First-principles data

CaY$_3$Pt$_8$ [P3m1, no. 156], neutral Y vacancy ($\mathrm{V_{Y}}$) (next to 12 Pt and 4 Y), periodic cell with 36 atoms / PBEsol / density of states within about 0.4 eV of the Fermi level 0.629 states/eV per atom